When Pd on Si's site next to interstitial H in diamond cubic Si [Fd-3m] (charge 0, spin 1/2, about C1 symmetry, nucleus: Si with 4 Si at 2.35 to 2.36 Å, 3.83 Å from the atom with the most spin) is calculated with DD-PBE0 on HSE06 geometries, the net spin on the atom (in its Voronoi cell) is 0.028 electrons.